DFT results

## gaseous SnH3(NCO), name: trihydrido(isocyanato)tin
binary-encounter-Bethe (BEB) theory on Hartree-Fock orbitals with an ωB97M-V threshold results
remark: not checked against measurements
Maxwell-averaged electron ionisation rate coefficient ⟨σv⟩ at T_e = 2 eV: 1.4e-16 m³/s
Maxwell-averaged electron ionisation rate coefficient ⟨σv⟩ at T_e = 3 eV: 1.3e-15 m³/s
Maxwell-averaged electron ionisation rate coefficient ⟨σv⟩ at T_e = 5 eV: 9.8e-15 m³/s
Maxwell-averaged electron ionisation rate coefficient ⟨σv⟩ at T_e = 10 eV: 5.6e-14 m³/s

## gaseous WO2H, name: hydridodioxotungsten
binary-encounter-Bethe (BEB) theory on Hartree-Fock orbitals with an ωB97M-V threshold results
remark: not checked against measurements; Hartree-Fock's electronic state may differ from DFT's
Maxwell-averaged electron ionisation rate coefficient ⟨σv⟩ at T_e = 2 eV: 1e-16 m³/s
Maxwell-averaged electron ionisation rate coefficient ⟨σv⟩ at T_e = 3 eV: 9.6e-16 m³/s
Maxwell-averaged electron ionisation rate coefficient ⟨σv⟩ at T_e = 5 eV: 7.2e-15 m³/s
Maxwell-averaged electron ionisation rate coefficient ⟨σv⟩ at T_e = 10 eV: 4.2e-14 m³/s

## gaseous TaCl5(PH3), name: pentachloro(phosphine)tantalum
binary-encounter-Bethe (BEB) theory on Hartree-Fock orbitals with an ωB97M-V threshold results
remark: not checked against measurements; Hartree-Fock's electronic state may differ from DFT's
Maxwell-averaged electron ionisation rate coefficient ⟨σv⟩ at T_e = 2 eV: 3.3e-16 m³/s
Maxwell-averaged electron ionisation rate coefficient ⟨σv⟩ at T_e = 3 eV: 3.5e-15 m³/s
Maxwell-averaged electron ionisation rate coefficient ⟨σv⟩ at T_e = 5 eV: 2.7e-14 m³/s
Maxwell-averaged electron ionisation rate coefficient ⟨σv⟩ at T_e = 10 eV: 1.5e-13 m³/s

## gaseous VCl4, name: vanadium tetrachloride
binary-encounter-Bethe (BEB) theory on Hartree-Fock orbitals with an ωB97M-V threshold results
remark: not checked against measurements; its ionization threshold is unsure; Hartree-Fock's electronic state may differ from DFT's
Maxwell-averaged electron ionisation rate coefficient ⟨σv⟩ at T_e = 2 eV: 4e-16 m³/s
Maxwell-averaged electron ionisation rate coefficient ⟨σv⟩ at T_e = 3 eV: 3.2e-15 m³/s
Maxwell-averaged electron ionisation rate coefficient ⟨σv⟩ at T_e = 5 eV: 2.1e-14 m³/s
Maxwell-averaged electron ionisation rate coefficient ⟨σv⟩ at T_e = 10 eV: 1.1e-13 m³/s

## gaseous NbO(NH2)2, name: diamidooxoniobium
binary-encounter-Bethe (BEB) theory on Hartree-Fock orbitals with an ωB97M-V threshold results
remark: not checked against measurements; Hartree-Fock's electronic state may differ from DFT's
Maxwell-averaged electron ionisation rate coefficient ⟨σv⟩ at T_e = 2 eV: 4.7e-16 m³/s
Maxwell-averaged electron ionisation rate coefficient ⟨σv⟩ at T_e = 3 eV: 2.8e-15 m³/s
Maxwell-averaged electron ionisation rate coefficient ⟨σv⟩ at T_e = 5 eV: 1.6e-14 m³/s
Maxwell-averaged electron ionisation rate coefficient ⟨σv⟩ at T_e = 10 eV: 7.6e-14 m³/s